Simulation summary

When MgZn₃Cd₂S₂Se₄ (Cm, No. 8) is calculated with PET-OMAD-S (machine-learned potential), the Voigt–Reuss–Hill shear modulus is 20.77 GPa, the modulus of elasticity (Hill average) is 55.72 GPa, the largest normal-mode wavenumber at the simulation cell's Brillouin-zone center is 334.9 cm-1, the mixing enthalpy with respect to Cm MgZn₅S₂Se₄ and Cm MgCd₅S₂Se₄ is 8.556 meV per atom, the ν_H is 0.341 and the isotropic aggregate V_P is 4.223 km s⁻¹.